| formula | symmetry | theory | remark | energy of mixing from Cu2ZnHfS4 and Li2ZnHfS4 in the P-42m structure [meV/atom] |
|---|---|---|---|---|
| LiCuZnHfS4 | P222 | HSE06 | doubtful: it includes the strain energy of another functional's geometry | 2.765 |